First-principles data

HSE run on C interstitial near the nitrided SiO2/4H-SiC interface on the polar faces, 0.6 Å into the amorphous SiO2 from interface 2, the C face, (000-1), of 4H-SiC against nitrided SiO2, bonded to 1 N + 1 O + 1 Si at charge +2, bonded to 1 N + 1 O + 2 Si at charge -2 (remark: one site in one model; a metastable level; its depth differs with its charge; this method missed its lab check; includes rebonding) finished: vertical transition level for charge +2 to +1 above the VBM of 4H-SiC = 1.33 eV, E_relax after vertical transition (+2 → +1) = 1.08 eV, ΔQ between the relaxed geometries of charge states +2 and +1 = 11.4 amu^½ Å